TaFe5 intermetallic [F-43m, No. 216] | r2SCAN | absorption cross section per unit volume of a small sphere in water from 400 to 700 nm: 13 μm²/μm³ | absorption cross section per unit volume of a small sphere in water from 700 to 1350 nm: 3.6 μm²/μm³
Y8Si3SeS4 [R-3m, No. 166] | r2SCAN | reflectance (λ = 450 nm): 31 % | reflectance (λ = 550 nm): 33 % | reflectance (λ = 633 nm): 35 % | reflectance (λ = 650 nm): 35 %
CeHfF7 [P21] | r2SCAN+U | Ce 5d orbital occupancy per atom: 0.9 | band center ε_5d − E_VBM of occupied Ce states: -6.38 eV | Ce 4f orbital occupancy per atom: 1.1 | band center ε_4f − E_VBM of occupied Ce states: -0.27 eV | Hf 5d orbital occupancy per atom: 1.4 | band center ε_5d − E_VBM of occupied Hf states: -6.87 eV
In2GaSn3 intermetallic [Cmmm, No. 65], 119Sn nuclear gamma resonance (NGR) spectrum | r2SCAN | mean IS (vs. CaSnO3 or SnO2): 2.82 mm/s
iridium platinum antimonide (IrPt2Sb6) [P-31m, No. 162] | r2SCAN | reflectance (λ = 450 nm): 62 % | reflectance (λ = 550 nm): 58 % | reflectance (λ = 633 nm): 56 % | reflectance (λ = 650 nm): 56 %
WFe2Be [Fm-3m] | r2SCAN | W 5d orbital occupancy per atom: 5.0 | W 5d-band center vs. EF (occupied states): -3.08 eV | Fe 3d orbital occupancy per atom: 6.8 | Fe 3d-band center vs. EF (occupied states): -2.34 eV
LaCu6 [Pnma] | r2SCAN | average Bader charge of La: 1.46 e | average Bader charge of Cu: -0.24 e
C6H10MnN8O [P-1, No. 2] | HSE06 | calculated bandgap: 2.39 eV
nickel tin telluride (NiSnTe4) [P2/m, No. 10] | r2SCAN+rVV10 | Te 5s-band center vs. EF (occupied states): -11.42 eV | Te 5p orbital occupancy per atom: 4.2 | Te 5p-band center vs. EF (occupied states): -3.11 eV
Y4IrTeSe2 [P2/m] | r2SCAN+rVV10 | total magnetic moment per atom: 0.00 Bohr magnetons per atom
barium magnesium nickel fluoride (BaMgNiF7) [P21/c, No. 14] | r2SCAN+U | hole effective mass along [010]: 4.2 m_e | hole effective mass at 14° from the a axis: 24 m_e
potassium iron oxide (K9Fe2O7) [P213, No. 198] | r2SCAN+U | nearest-neighbour bond length d(Fe–O): 1.88 Å | nearest-neighbour bond length d(K–O): 2.63 Å
ordered Ba1.75Sr1.25WN4 [P21, No. 4] | r2SCAN shifted to the HSE06 gap | refractive index at 589 nm for light polarized along a: 2.35 | c-axis refractive index at 589 nm: 2.39 | refractive index along the b axis at 589 nm: 2.39
NaOsCl5 [C2/c], 189Os Mössbauer spectrum | r2SCAN+rVV10 | isomer shift δ at the Os site referred to the iridium-189 source: 1.00 mm/s
HfZr2NiPd3As4 [Pm] | r2SCAN | Bader volume averaged over Hf sites: 13.8 Å^3 | Bader volume averaged over Zr sites: 14.0 Å^3 | Bader volume averaged over Ni sites: 13.1 Å^3 | Bader volume averaged over Pd sites: 18.2 Å^3 | Bader volume averaged over As sites: 21.1 Å^3
gold gallium sulfide (AuGaS2) [I-42d, No. 122] | r2SCAN | calculated bandgap: 0.37 eV